Computed values

crystal; system; theory; remark; average ICOHP of the Cl-Pd bonds for added Cl coordinated to 2 Pd [eV]; average Cl–Pd ICOBI of added Cl atoms coordinated to 2 Pd
initially bare Pd(110), after adsorbing 1.2 Cl per nm²; 0.86 nm² cell; r2SCAN+rVV10; "from a provisional projection; its electronic state is in doubt; r2SCAN+rVV10's magnetism here may be an artefact"; -1.86; 0.28